Calculated properties

Within RPBE on r2SCAN geometries, W migration by the vacancy mechanism in ZrN (Fm-3m) (on Zr's site, paired with a vacancy of Zr) (remark: the same calculation in r2SCAN missed its lab check) is found to have an E_a for diffusion at constant c_v of 3.44 eV.
An In atom (bonded to 6 O; 2.53 Å from the defect) at interstitial H (charge +1; as a hydroxyl; nearest metals Zn at 2.4 Å, Zn at 2.4 Å, Zn at 2.4 Å, In at 2.5 Å and In at 2.7 Å) in amorphous In-Zn-O with In:Zn = 1:3 was studied in LAK on r2SCAN geometries (remark: such values missed their lab check, which had only other elements; a learned potential made the glass), where its QCC C_Q for In-115 equals -211 MHz.
An O atom (bonded to 1 In and 2 Ga; 3.18 Å from the defect) at an O vacancy (charge 0; the missing O was bonded to 2 In and 1 Ga; nearest metals In at 1.5 Å, Ga at 1.7 Å, In at 2.5 Å, Zn at 3.2 Å and In at 3.5 Å) in low-density amorphous InGaZnO4 (5.53 g/cm³) was studied in r²SCAN (remark: not checked against measurements; a learned potential made the glass; with the core hole its sign may differ), where its initial-state O 1s core-level shift (CLS) from the mean O binding energy in the defect-free film equals -0.02 eV and its O 1s BE shift (initial state only, same atom, defective minus pristine) equals -0.11 eV.
An O atom (of a hydroxyl; neighbours Ga at 2.05 Å (which has 5 O), In at 2.15 Å (3 O); H at 0.969 Å; 0.97 Å from the defect) at interstitial H (charge -1; as a hydroxyl; nearest metals Ga at 2.4 Å, In at 2.5 Å, Ga at 3.0 Å, In at 3.3 Å and Ga at 3.3 Å) in amorphous In-Ga-Zn oxide (In:Ga:Zn = 1:2:1) was studied in r²SCAN (remark: such values missed their lab check; a learned potential made the glass; metals trap two of the electrons, and in HSE06 such forms are almost never as stable as charge +1; includes a lasting rearrangement of the glass), where its ¹⁷O quadrupole coupling C_Q (eQV_zz/h) equals -6.46 MHz and its quadrupole asymmetry parameter η equals 0.70.
the gas-phase dissociative electron attachment e⁻ + CoH(CO)3 → CoH(CO)2⁻ + CO was studied in CCSD(T)//ωB97X-D3(BJ) (remark: not checked against measurements; some of this molecule's thresholds have a large triples correction; spin-contaminated), where its 0 K thermochemical threshold energy equals 0.41 eV.
polar orthorhombic (Pca21) ZrO2 with Y on 6.25% of the cation sites and compensating vacancies on 1.56% of the O sites ((111) film at 0% biaxial strain, one quasi-random Zr30Y2O63 cell, single domain, axis 1 the long one and 3 along the polarization as counted from fluorite) was studied in r2SCAN+rVV10 (remark: not checked against measurements), where its out-of-plane d33,f of a substrate-clamped film equals -1.83 pm/V.
The reaction Ru(tmm)(CO)3 → Ru(tmm)(CO)2* + CO (Ru(tmm)(CO)3 = tricarbonyl(trimethylenemethane)ruthenium) at a full inhibitor layer of ethanol (bound by EtOH + OH* → C2H5O* + H2O; 4.1 per nm²), less one molecule per cell, on non-crystalline TiO2 with 4.1 surface OH groups per square nanometer (1.46 nm² surface unit cell, gas-phase pressure of 10 Pa) was studied in transition-state theory on ωB97M-V//r2SCAN+rVV10 (remark: not checked against measurements; an unconfirmed saddle; one patch of a glass that a learned potential made; with estimated vibrations), where its log₁₀ of the net reaction rate per surface site (s⁻¹) at 150 °C, side reactions ignored equals -11.2, its log₁₀ of the net reaction rate per surface site (s⁻¹) at 250 °C, side reactions ignored equals -9.3 and its log₁₀ of the net reaction rate per surface site (s⁻¹) at 350 °C, side reactions ignored equals -7.9.
perovskite SrTiO3 ((110) film at +1% biaxial strain, space group Cc, pseudocubic axes a ≤ b) was studied in LDA (remark: not checked against measurements; omits the quantum motion that keeps real SrTiO3 non-polar), where its average polar displacement of Ti along a equals 0.020 angstrom, its avg. Ti polar shift ∥ b equals 0.020 angstrom and its average Ti polar off-centering along c equals 0.052 angstrom.